DFT results

At the r²SCAN level, the (11-20) surface of Co6Pd (space group R-3m) (6.3 Å film) shows a near-Fermi-level density of states (DOS, window half-width ≈ 0.2 eV) of 0.840 states/eV per atom, a spin polarisation near the Fermi level of -67.74 % and a maximum local spin moment of 2.136 μ_B.
According to SCAN, the (110) surface of NbWGe4 (space group C2/m) (9.3 Å film) has a near-Fermi-level density of states (DOS, window half-width ≈ 0.2 eV) of 0.509 states/eV per atom.
At the GGA-PBEsol level, the (110) surface of CrGeO4 (space group I41md) (6.6 Å film) shows a near-Fermi-level density of states (DOS, window half-width ≈ 0.2 eV) of 0.322 states/eV per atom, a spin polarisation near the Fermi level of 100 % and a maximum local spin moment of 2.082 μ_B.
According to HSE03, the (0001) surface plane of Sn₄CuCo₂ (space group #166) (8.7 Å thick film) has a near-Fermi-level density of states (DOS, window half-width ≈ 0.2 eV) of 0.428 states/eV per atom.
At the r2SCAN+rVV10 level, AlBa₂ (space group #12) shows a near-Fermi-level density of states (DOS, window half-width ≈ 0.2 eV) of 1.222 states/eV per atom.
According to r²SCAN, the (101) surface of MnPd4Al5 (space group P4/mmm) (11.8 Å film) has a near-Fermi-level density of states (DOS, window half-width ≈ 0.2 eV) of 0.386 states/eV per atom, a spin polarisation near the Fermi level of -8.21 % and a maximum local spin moment of 3.870 μ_B.
According to LDA, SnV₈ (space group #139) has a near-Fermi-level density of states (DOS, window half-width ≈ 0.2 eV) of 1.222 states/eV per atom.
According to rMS-RPBEl, the (110) surface of YAlC (space group Cmcm) (16.2 Å film) has a near-Fermi-level density of states (DOS, window half-width ≈ 0.2 eV) of 0.379 states/eV per atom.
At the WC level, the (110) surface plane of ordered W₀.₆₂₅Mo₀.₃₇₅ (space group #123) (4.4 Å thick film) (remark: doubtful) shows a near-Fermi-level density of states (DOS, window half-width ≈ 0.2 eV) of 0.788 states/eV per atom.
According to LDA, the (101) surface plane of NiMo₂ (space group #140) (3.7 Å thick film) has a near-Fermi-level density of states (DOS, window half-width ≈ 0.2 eV) of 1.290 states/eV per atom.
According to r2SCAN+D3(BJ)-ATM+SOC, the (110) surface of Ba2SrCa (space group P4mm) (13.5 Å film) has a near-Fermi-level density of states (DOS, window half-width ≈ 0.2 eV) of 1.424 states/eV per atom.
According to GGA-PBEsol, the (110) surface of La2AsSb (space group P4/mmm) (9.4 Å film) has a near-Fermi-level density of states (DOS, window half-width ≈ 0.2 eV) of 0.076 states/eV per atom.
At the r²SCAN level, Fe2Al (space group P-3m1) shows a near-Fermi-level density of states (DOS, window half-width ≈ 0.2 eV) of 0.363 states/eV per atom, a Fermi velocity averaged over the Fermi surface of 6.024 10⁵ m/s, a spin polarisation near the Fermi level of -12.83 %, a maximum local spin moment of 2.562 μ_B and a local orbital moment on the most magnetic species of 0.033 μ_B.
At the optB86b-vdW level, the (10-10) surface of BaCa6 (space group R-3) (9.5 Å film) shows a near-Fermi-level density of states (DOS, window half-width ≈ 0.2 eV) of 1.634 states/eV per atom.
According to GGA-PBEsol, AgCu6 (space group R-3) has a near-Fermi-level density of states (DOS, window half-width ≈ 0.2 eV) of 0.310 states/eV per atom, a G_H of 49.47 GPa, a Young's modulus (Voigt–Reuss–Hill average) of 134.4 GPa, a C11 of 246.7 GPa, a C12 of 124.4 GPa and a C13 of 104.4 GPa.
At the r2SCAN+SOC level, the (100) surface plane of orthorhombic IrV (8.6 Å thick film) shows a near-Fermi-level density of states (DOS, window half-width ≈ 0.2 eV) of 1.081 states/eV per atom.